{"compound": "Pt2Al9", "space_group": "P21/c", "system": "(001) surface, 8.8 Å film", "method": "PET-OMat-S (machine-learned potential)", "surface energy [J/m2]": 1.19}